Simulation summary

formula & space group & functional & saturation magnetization [T] & P(E$_{F}$) [%] \\
\hline
Mg2FeGa3 & Cmcm & r2SCAN & 0.24 & 4 \\